crystal  symmetry  method  result
Ti8C3N2  C2/m, No. 12  DFT (r2SCAN)  r2SCAN resistivity of a square wire of width 8 nm at 300 K, including any spin-orbit correction 40.3 micro-ohm cm; Drude momentum relaxation time of electrons at 300 K in r2SCAN, with any spin-orbit coupling correction included 18.4 fs; ρph(77 K) from Ziman's resistivity formula 2.17 micro-ohm cm; unscreened plasma frequency (r2SCAN, spin-orbit corrected where applicable) 2.70 eV; (1/ρ)(dρ/dT) of the phonon-limited resistivity at 300 K in r2SCAN with any SOC correction 0.456 % per K; ratio of worst-direction to best-direction resistivity in r2SCAN, after any SOC correction 2.42
Ti4N5  I4/m, No. 87  DFT (r2SCAN)  r2SCAN resistivity of a square wire of width 8 nm at 300 K, including any spin-orbit correction 79.4 micro-ohm cm; Drude momentum relaxation time of electrons at 300 K in r2SCAN, with any spin-orbit coupling correction included 4.9 fs; ρph(77 K) from Ziman's resistivity formula 10.97 micro-ohm cm; unscreened plasma frequency (r2SCAN, spin-orbit corrected where applicable) 3.56 eV; (1/ρ)(dρ/dT) of the phonon-limited resistivity at 300 K in r2SCAN with any SOC correction 0.404 % per K; ratio of worst-direction to best-direction resistivity in r2SCAN, after any SOC correction 1.40
V2C (vanadium hemicarbide)  P-3m1, No. 164  DFT (r2SCAN)  r2SCAN resistivity of a square wire of width 8 nm at 300 K, including any spin-orbit correction 47.9 micro-ohm cm; Drude momentum relaxation time of electrons at 300 K in r2SCAN, with any spin-orbit coupling correction included 26.9 fs; electrical resistivity due to phonon scattering at 77 K in the Ziman approximation, using r2SCAN with any correction for spin-orbit interaction 1.88 micro-ohm cm; unscreened plasma frequency (r2SCAN, spin-orbit corrected where applicable) 2.75 eV; phonon-limited temperature coefficient of resistivity α (300 K) 0.439 % per K; ratio of worst-direction to best-direction resistivity in r2SCAN, after any SOC correction 1.22
InMoTi2  P4/mmm, No. 123  DFT (r2SCAN)  r2SCAN resistivity of a square wire of width 8 nm at 300 K, including any spin-orbit correction 50.8 micro-ohm cm; Drude momentum relaxation time of electrons at 300 K in r2SCAN, with any spin-orbit coupling correction included 10.0 fs; ρph(77 K) from Ziman's resistivity formula 4.72 micro-ohm cm; unscreened plasma frequency (r2SCAN, spin-orbit corrected where applicable) 3.72 eV; (1/ρ)(dρ/dT) of the phonon-limited resistivity at 300 K in r2SCAN with any SOC correction 0.372 % per K; ratio of worst-direction to best-direction resistivity in r2SCAN, after any SOC correction 1.16